DFT results

Within r2SCAN, carbon on the oxygen site in alpha-Al₂O₃ (charge -2, C1 symmetry, local vibrational mode: the 2nd highest of 2) (remark: its lab check passed, but had no case like this; may lie within the host's longitudinal optical band) is found to have a harmonic wavenumber of 916 cm^-1 and an ω_harm (¹²C → ¹³C at the defect's C) of 894 cm^-1. Within r2SCAN, a defect pair of fluorine on the oxygen site and carbon on the oxygen site in ordered Hf₀.₅Zr₀.₅O₂ (space group Pc) (polar orthorhombic phase, Hf and Zr in alternate (001) planes, charge +1, on the O site with 2 Zr at 2.04 to 2.16 Å and 1 Hf at 2.13 Å and the O site with 2 Hf at 2.04 to 2.13 Å and 1 Zr at 2.17 Å, atom: Zr with 5 O at 2.06 to 2.14 Å, 1 C at 2.15 Å and 1 F at 2.46 Å, 2.2 Å from the defect) is found to have a net Bader charge on Zr in the ground state of 2.51 e and a defect-induced change in the Bader charge on zirconium of -0.16 e. Within transition-state theory on optB88-vdW//r2SCAN+rVV10, the reaction SiMe3(NMe2) → SiMe3* + NMe2* (SiMe3(NMe2) = (dimethylamino)trimethylsilane) on bare tetragonal W2N(001), of the β-Mo2N type (1.46 nm² cell, gas at 10 Pa) (remark: r2SCAN+rVV10 missed its lab check on sticking probabilities; a lower path may exist; a structure isn't fully relaxed; its electronic state is in doubt; the product can fall back, so it assumes a further step that takes 1 s; the slab has a lower form; with estimated vibrations) is found to have a lg(r_net / s⁻¹) per site, competing pathways excluded, T = 150 °C of -1.4, a lg(r_net / s⁻¹) per site, competing pathways excluded, T = 250 °C of -3.3, a lg(r_net / s⁻¹) per site, competing pathways excluded, T = 350 °C of -5.5 and a lg(r_net / s⁻¹) per site, competing pathways excluded, T = 450 °C of -7.1. Within HSE06 ΔSCF on r2SCAN+rVV10 geometries, a Cl atom (no bond to the surface; accepting 3 H bonds from O) of reacted HfCl4 (split into Cl3Hf (on O) and Cl (with no bond to the surface)) on AlN(0001) with 0.75 ML OH and 0.25 ML H₂O together capping every top Al atom (θ = 1.00 nm⁻²) (remark: its lab check passed, but had no case like this; the slab has an unscreened polarization field; the surface is metastable, as it has a lower form; the slab's own field lowers the top's lines by roughly 0.55 eV against the substrate's; other products may be lower) is found to have a Cl 2p3/2 core-level binding energy (CLBE, from the surface's pre-adsorption vacuum level, aligned to one measured peak) of 202.06 eV. the reaction IrCl(CO)2* → IrCl(CO)* + CO* on Ir(111) precovered with 3.9 CO per nm² (1.03 nm² cell) was studied in rev-vdW-DF2 (remark: the barrier may be too high, as the path starts above the reactants' lowest state), where its transition-state Ir–C bond length for the bond being broken equals 2.35 Å, its absolute value of the transition-state imaginary frequency, frozen slab equals 191 cm^-1, its net charge on the adsorbate at the saddle point (Bader partitioning) equals -0.37 e and its ZPVE correction to the forward barrier height equals -0.05 eV. Within HSE06, the tantalum interstitial in beta-Si₃N₄ (charge 0, spin 1/2, about S6 symmetry, nucleus: N with 3 Si at 1.72 to 1.74 Å, 3.34 Å from the atom with the most spin, mean of 6 alike) is found to have a net p-electron spin within the atom's projector augmented-wave sphere of 0.005 electrons. Within PBEsol, a pseudomorphic Pb overlayer on clean TaC(100) (remark: the same calculation in r2SCAN+rVV10 missed its lab check on wetting) is found to have a ΔE per atom for adding monolayer 1 from unstrained bulk metal (< 0 for wetting) of 0.02 eV and a change in surface energy on adding the first monolayer, relative to the bulk metal of 0.03 J/m2. Within r2SCAN, Ni substituting for Ru at the Σ3 (111)[11̄0] symmetric tilt grain boundary in CsCl-type RuAl (GB solute coverage = 1.62 atoms nm⁻²) (remark: the solute's site lies off the boundary plane) is found to have a d_min(Ni-Ru) of 2.36 Å, a d_min(Ni-Al) of 2.48 Å, a Bader charge of the Ni solute of -1.30 e and a change in grain boundary normal expansion with respect to the clean boundary of -0.04 Å. Within r2SCAN+rVV10, a free-standing (001) slab of monoclinic (P21/c) HfO₂ with 6 cation layers (nothing adsorbed on either face) (remark: not checked against measurements) is found to have an E_surf (mean of both faces) of 2.03 J/m2, a relative energy ΔE referenced to monoclinic P21/c bulk of 557.6 meV per cation and a magnitude of the vacuum-level offset between the two faces of 0.00 eV. A C atom (in CH3; bonded to 3 H, and to 3 Mo of the surface) of reacted HfCp2Me2 (split into C11H13Hf (on O) and CH3 (on Mo)) on Mo(110)-(2×1)-O (θ = 1/2, 3-fold hollow sites) (θ = 0.89 nm⁻²) was studied in PBEsol ΔSCF on r2SCAN+rVV10 geometries (remark: not checked against measurements; other products may be lower), where its core-level C 1s binding-energy shift (relative to C bonded to 3 H and Hf in gaseous HfCp2Me2, after adding the adsorbate-free surface's work function) equals 0.61 eV. One NH3 molecule in a-Si:H supercell of composition H₁₂Si₁₀₈ (hydrogen atomic fraction 10%) (lowest-energy interstitial site of one cell, centre 1.62 Å from the nearest pristine host atom, shortest contact with the host N···Si 1.90 Å, static configuration) was studied in r2SCAN+rVV10 (remark: a learned potential made the glass; bonds of the glass change), where its 7th highest guest harmonic frequency in the frozen-host approximation equals 800 cm^-1, its 8th highest guest harmonic frequency in the frozen-host approximation equals 780 cm^-1, its 9th highest guest harmonic frequency in the frozen-host approximation equals 470 cm^-1, its 10th highest guest harmonic frequency in the frozen-host approximation equals 190 cm^-1, its 11th highest guest harmonic frequency in the frozen-host approximation equals 180 cm^-1 and its 12th highest guest harmonic frequency in the frozen-host approximation equals 150 cm^-1. Within r2SCAN+rVV10, the reaction O-Zr(C5H5)(NMe2)2* + H → O-Zr(C5H5)(NMe2)(NMeCH2)* + H2 (hydrogen abstraction by a radical; following O-H* + ZrCp(NMe2)3 → O-Zr(C5H5)(NMe2)2* + HNMe2; the grafted Zr is bonded to one O of the surface) on α-cristobalite SiO2(101) with 4.9 single silanols per nm² (1.63 nm² cell) (remark: not checked against measurements; no other adsorption site was searched) is found to have a binding energy of the reactant to the surface (negative if bound) of -0.08 eV.